Simulation summary

lead zirconium niobium oxide Pb2ZrNbO6 (space group P4/mmm) by DFT (PBE) => mean atomic volume 14 Å3/atom
InOBr (space group Fddd) by DFT (PBE) => volumetric mass density 6.176 g/cm³, mean NN distance 2.358 Å, lattice constant a 8.021 Å, b-axis length 9.932 Å, lattice parameter c 11.38 Å, average Br-site bond length (2 nearest neighbors) 2.726 Å